compound; space group; functional; result
Au₃VS₃Te; R3m, #160; HSE06; computed band gap E_g 1.39 eV
Ni₂PtAl₃; Cmmm, #65; HISS; volume per atom 12.6 Å³/atom